Calculated properties

According to r²SCAN, the (10-12) Hf<sub>3</sub>C<sub>2</sub>N surface (space group P-3m1) has a surface formation energy of 1.8 J/m2.
According to r²SCAN, a (10-11) slab of zinc hafnium nitride (ZnHfN<sub>2</sub>) (space group P3m1) (remark: may be polar) has a surface formation energy of 1.7 J/m2.